First-principles data

Within DFT-r2SCAN, FeRuRhGa (F-43m, #216) is found to have a shortest Fe–Ru bond length of 2.59 Å, a shortest Rh–Ga bond length of 2.59 Å and a shortest Ru–Ga bond length of 2.59 Å.